Q: What does QSGW with the vertex give for AgBO₂ (silver metaborate) (space group Cc)?
A: The fundamental gap from vertex-corrected quasiparticle self-consistent GW is 4.43 eV and the smallest direct gap in vertex-corrected quasiparticle self-consistent GW is 4.52 eV.

Q: What does r2SCAN+rVV10 give for KCo₂In₉ (space group P6/mmm)?
A: The elongation of the crystal's equilibrium form is 1, the flatness of the Wulff construction is 1.1, the percentage area of the main crystallographic form in the equilibrium habit is 44 %, the weighted surface energy γ̄ (Wulff shape) is 0.88 J m⁻², the ΔEf (5 nm particle) is 0.044 eV/atom and the equilibrium crystal shape (ECS) sphericity Ψ is 0.97.

Q: What does r2SCAN+rVV10 give for Bi₂₄PdTe₂₃Se₂₄ (space group P1)?
A: The ρ_calc is 7.12 g/cc, the signed distance to the hull of all other phases (positive above) is 72 meV/atom and the cohesive energy of the solid is 2.88 eV/atom.

Q: What does r2SCAN+rVV10 give for Pd₁₃S₂ (space group P-1)?
A: The mean atomic volume is 15.1 Å³/atom.

Q: What does HSE06 with spin-orbit coupling where it matters, averaged at 300 K, over all directions give for rock-salt indium nitride?
A: The average hole effective mass (HSE06) is 0.53 m_0.

Task: estimate the r2SCAN result for Lu₃Cu₃Ga₈ (space group Immm).
Answer: ρ_calc 9.07 g/cc, signed distance to the hull of all other phases (positive above) 1 meV/atom, cohesive energy of the solid 3.86 eV/atom and total density of states (TDOS) at EF 0.29 per eV per atom

Q: What does r2SCAN+rVV10 give for Y₃GaTe₂ (space group Immm)?
A: The mean atomic volume is 28.0 Å³/atom.

Task: estimate the r2SCAN+rVV10 result for Nb3Ag2 (space group I4/mmm).
Answer: formation energy from the elements 0.11 eV/atom

Task: estimate the r2SCAN result for the (10-10) surface of NiAs-type NbS (space group P63/mmc).
Answer: r2SCAN-calculated hydrogen adsorption energy ΔE_H -0.42 eV

Q: What does r2SCAN give for the W₃NiB₃(130) surface (space group Cmcm) (remark: on (130), with the saddle 1.16 eV below the gas)?
A: The activation barrier Ea for dissociative adsorption of H₂S(g) calculated with the r2SCAN functional is 0.00 eV.

Q: What does band alignment in G0W0 (on r2SCAN's bands) give for the BaPbO₂(001) surface (space group C2/c)?
A: The IP (G0W0) is 4.11 eV, the E_vac − E_CBM (G_0W_0) is 1.22 eV, the energy barrier for hole injection from silicon at the most stable face in one-shot GW is -1.82 eV, the lower of the G0W0 electron and hole injection barriers from silicon is -1.82 eV and the G0W0 conduction band offset at the most stable surface relative to silicon is 3.39 eV.

Q: What does r2SCAN give for GdMg₂Ir (space group Cmcm)?
A: The G-modulus is 34 GPa and the Young's modulus is 88 GPa.